- Mo2InGaO8 (space group C2, No. 5): DFT-HSE06 calculated band gap Eg 1.47 eV
- In2Al6As3Sb5 (space group R3m, No. 160), tellurium at the antimony position (Te_Sb) (site 5 of 5), 1 of 15 replaced: DFT-r2SCAN (remark: doubtful) substitution energy 0.51 eV
- CaPtAs (space group P-6m2), Sr substituting for Ca, 12.5% Sr: DFT-HSE06 (remark: doubtful) near-Fermi-level density of states (DOS, window half-width ≈ 0.4 eV) 0.261 states/eV per atom
- beta-Cr2N (space group P-31m), B substituting for N (site 1 of 2), 16.7% B: rev-vdW-DF2 near-Fermi-level density of states (DOS, window half-width ≈ 0.4 eV) 1.120 states/eV per atom
- Y3Sc3In2N8 (space group P2/m, No. 10): DFT-PBEsol bulk modulus K 185 GPa
- Nb2Se (space group C2/m, No. 12), (100) slab, 20.8 Å thick film: vdW-DF-cx near-Fermi-level density of states (DOS, window half-width ≈ 0.2 eV) 0.578 states/eV per atom
- TaAt4 (space group C2/m, No. 12): HSE06+D3(BJ) calculated width of the largest electronic gap close to EF 0.759 eV, calculated energy of the lowest unoccupied state relative to the highest occupied state 0.759 eV
- Cd5Zn2Te7 (space group R3m, No. 160): r²SCAN0 calculated width of the largest electronic gap close to EF 2.523 eV, calculated energy of the lowest unoccupied state relative to the highest occupied state 2.523 eV
- TiAg2Al9 (space group P4/mmm, No. 123), gold at the silver position (Au_Ag), 1 of 8 replaced: DFT (LDA) near-Fermi-level density of states (DOS, window half-width ≈ 0.4 eV) 0.406 states/eV per atom
- TiWCN (space group P3, No. 143), vanadium at the titanium position (site 3 of 3), 1 of 9 replaced: BEEF-vdW (remark: doubtful: it includes the strain energy of another functional's geometry) substitution energy 0.59 eV
- ZrCoPt2 (space group I4/mmm, No. 139), (100) slab, 5.8 Å thick film: DFT-r2SCAN γ_surf 2.35 J m⁻²
- Pd2Ga2Al (space group P-3m1, No. 164), (11-20) slab, 8.4 Å thick film: DFT-HSE06 calculated band gap Eg 0.00 eV
- rock-salt YN (space group Fm-3m), V substituting for Y, 1 in 16: DFT-PBEsol calculated width of the largest electronic gap close to EF 0.485 eV, calculated energy of the lowest unoccupied state relative to the highest occupied state 0.000 eV [experiment: undoped YN (Fm-3m): band gap 1.5 eV]
- CsGeBiBr6 (space group P312): DFT-HSE06 calculated minimum vertical band gap 3.548 eV
- Hf3Zr2C2N3 (space group C2/m, No. 12): DFT-r2SCAN near-Fermi-level density of states (DOS, window half-width ≈ 0.4 eV) 0.215 states/eV per atom
- In6BiSb2Se3 (space group C2/m): HSE12s+SOC near-Fermi-level density of states (DOS, window half-width ≈ 0.4 eV) 0.290 states/eV per atom
- TiOs2Si (space group Fm-3m): DFT-r2SCAN average volume per atom 13.6 Å^3/atom
- CV2 (space group P-3m1, No. 164), fluorine at the carbon position (F_C), 1 of 9 replaced: DFT-PBEsol near-Fermi-level density of states (DOS, window half-width ≈ 0.4 eV) 0.648 states/eV per atom
- TiW2NbO8 (space group Cmm2, No. 35): PET-OMat-S (machine-learned potential) (remark: doubtful: it relaxed to a cell whose proportions differ from the given one's by over 8%) average volume per atom 12.0 Å^3/atom
- WNi2 (space group P6/mmm, No. 191), (10-10) slab, 7.0 Å thick film: AM05 near-Fermi-level density of states (DOS, window half-width ≈ 0.2 eV) 1.006 states/eV per atom
- MnFe3Co2 (space group Cmmm, No. 65), (100) slab, 7.9 Å thick film: SOGGA net magnetic moment μ 2.45 μB/atom
- Ta4Mo3 (space group R-3m), (0001) surface, 19.6 Å film: optB88-vdW (remark: doubtful: it includes the strain energy of another functional's geometry) γ_surf 2.93 J m⁻²
- La3PSe2 (space group Immm, No. 71): PET-OMat-S (machine-learned potential) heat of formation -1.91 eV per atom
- LiAl4InS4Se4 (space group P-42m, No. 111): PET-OMAD-S (machine-learned potential) modulus of rigidity (Hill average) 17.49 GPa, Young's modulus (Voigt–Reuss–Hill average) 44.89 GPa, elastic constant C11 60.28 GPa, elastic constant C12 48.19 GPa, elastic constant C13 19.42 GPa, elastic constant C33 38.83 GPa
- SrSe3 (space group P-42_1m, No. 113): PET-OMat-S (machine-learned potential) bulk modulus K 33 GPa
- Ta2CoNi5Al4 (space group I4/mmm): DFT-PBEsol average volume per atom 12.3 Å^3/atom
- Ba2Ti3Se8 (space group C2/m), (110) surface, 13.2 Å film: DFT-PBEsol E_vac − E_CBM 3.75 eV
- MgPt2Si2 (space group C2/m, No. 12), (100) slab, 9.9 Å thick film: DFT-PBEsol WF 4.18 eV
- MgPd8 (space group I4/mmm, No. 139): EAM (force field) (remark: without LO-TO splitting) highest-frequency Γ mode without LO–TO splitting 342 1/cm
- PdNi3 (space group R-3m), (11-20) surface, 3.9 Å film: DFT-r2SCAN γ_surf 2.06 J m⁻²
- TaV3Ga2C2 (space group P3m1): TM near-Fermi-level density of states (DOS, window half-width ≈ 0.4 eV) 0.535 states/eV per atom
- inverse trirutile WV2O6, (001) slab, 12.9 Å thick film: DFT-PBEsol near-Fermi-level density of states (DOS, window half-width ≈ 0.2 eV) 0.546 states/eV per atom, spin polarization around the Fermi energy 62.37 %, largest atomic spin magnetic moment 1.238 μ_B